Calculated properties

Formula; Space group; Theory; Remark; Result
Ta5AlP2; I4/mcm; r2SCAN; -; "permittivity at 633 nm (ε1) 2.5; permittivity at 633 nm (ε2) 23"
Sc₂Mg₂Ru; I4/mmm; r2SCAN; -; "shear modulus 38.2 GPa; Young's modulus 95.8 GPa; Poisson ratio 0.25; density 3.86 g/cm³; hydrostatic bulk modulus 59.4 GPa; universal anisotropy index 2.1"
AgPtIO₆; P3̄1c; r2SCAN; -; "field gradient Vzz (O) -15.8 ×10²¹ V/m²; field gradient's asymmetry (O) 0.58; quadrupole coupling size (O) 9.78 MHz; highest NQR line (O) 2.77 MHz"
RbHPO₃F; P2₁/c; r2SCAN; -; electron effective mass 0.53 m_e
Ba₄MnPu₃O₁₂; Fmm2; r2SCAN; -; hole mass (along a) 2.0 m_e
Ba₅ZnIn₄; P4/mmm; r2SCAN; -; "width of hyperbolic range 0.00 eV; mean interband ε2 from 800 to 2500 nm 25"
CsTlHgS₂; P2/c; r²SCAN+rVV10; -; "calculated least direct gap 1.62 eV; calculated band gap with spin-orbit coupling 1.56 eV"
Ta₅VW₆; Immm; r2SCAN; -; "interband ε2 (0.5 eV) 28; interband ε2 (0.75 eV) 21; interband ε2 (1 eV) 21; interband ε2 (1.25 eV) 22; interband ε2 (1.5 eV) 22; interband ε2 (2 eV) 17"
GdNi₂Sn₂; P4/nmm; r2SCAN; -; states at Fermi level with spin-orbit coupling 0.47 per eV per atom
Ca₂RuAgN; P4/mmm; r2SCAN; -; "interband ε2 (3 eV) 5.6; interband ε2 (5 eV) 4.1"
CsGdBeS3; Cmcm; r²SCAN+rVV10; -; magnetic moment 0.0 μB/atom
C₁₆H₁₇NO₆; P1̄; r²SCAN+rVV10; -; "mean Bader basin volume (C) 9.2 Å³; mean Bader basin volume (H) 6.5 Å³; mean Bader basin volume (O) 16.1 Å³; mean Bader basin volume (N) 6.4 Å³"
Cr5Ge3C; P63/mcm; r2SCAN; -; calculated band gap 0.0 eV
Nb₅Rh₄Pt; P4/mmm; r2SCAN; -; "nearest neighbours (Nb–Rh) 2.78 Å; nearest neighbours (Pt–Pt) 2.84 Å"
KPb₂InCl₆; R3; r²SCAN+rVV10 shifted to the HSE06 gap; -; "refractive index at 589 nm (across c) 2.07; refractive index at 589 nm (along c) 2.08"
Fe2HBr8; C2/m; r²SCAN+U+rVV10; -; "mean Bader basin volume (Fe) 12.3 Å³; mean Bader basin volume (H) 3.7 Å³; mean Bader basin volume (Br) 37.4 Å³"
TiMnFe₂Ir₂Al₂; C2; r2SCAN; -; elastic constant (C46) -0.1 GPa
Ni3Pt; Imm2; r2SCAN; -; density 12.8 g/cm³
NaHoP2O7; P21/c; HSE06; 4f levels left out; calculated band gap 7.3 eV
Cr₄MnAl; P4/mmm; r2SCAN; -; "nearest neighbours (Cr–Cr) 2.55 Å; nearest neighbours (Cr–Mn) 2.62 Å; nearest neighbours (Cr–Al) 2.64 Å"
C₁₃H₁₀Cl₂N₂PdS; P1̄; r²SCAN+rVV10; -; "energy above hull 346 meV/atom; cohesive energy 4.94 eV/atom; density 2.06 g/cm³"
NdGdH₂Cl₄; P6̄m2; r²SCAN+rVV10; -; "hole mass (in the ab plane) 3.7 m_e; hole mass (along c) 4.1 m_e"
YZr4Rh5; P4/mmm; r2SCAN; -; "field gradient Vzz (Y) -7.93 ×10²¹ V/m²; field gradient's asymmetry (Y) 0.00"
Zr₂TiS₆; C2/m; r²SCAN+rVV10; -; electron effective mass 0.93 m_e